Crystal, Space group, Case, Theory, Remark, Result
(110) WPt4 surface, "I4/m, No. 87", 13.2 Å film, optB86b-vdW, -, electronic DOS in a window of about ±0.2 eV centered on the Fermi energy 0.854 states/eV per atom
Rb2CdZn2S4, C2/m, -, PBEsol, -, frequency of the lowest Γ-point optical mode (negative values denote imaginary frequencies) 38.97 cm-1
ordered GaTe0.5Se0.125S0.375, "Pm, No. 6", "Bi(Te) (site 4 of 4), 1 in 8", PET-OMat-S (machine-learned potential), doubtful: it includes the strain energy of another functional's geometry, substitution energy 1.34 eV
Ca2Pd4InSb3, P-4m2, "neutral Sb vacancy (4-fold site), 30-atom cell", rev-vdW-DF2, -, electronic DOS in a window of about ±0.4 eV centered on the Fermi energy 0.526 states/eV per atom
Pt3Sn4, R-3m, "neutral Sn vacancy (6-fold site), 28-atom cell, Sn-rich", HSE06, doubtful: it includes the strain energy of another functional's geometry, energy of formation 2.52 eV
Mg2HgO3, "C2/m, No. 12", -, MACE-MPA-0+D3(BJ) (machine-learned potential), -, bulk modulus B 130 GPa
ordered Na0.5Li0.5BeSb, "P4mm, No. 99", -, PBEsol, -, atomic volume 19.8 Å^3/atom
Cu7Ge, "Fm-3m, No. 225", "neutral V(Ge), 32-atom cell", r2SCAN, -, mean outward relaxation of the nearest neighbours around the defect -0.055 Å; maximum host-atom displacement 0.055 Å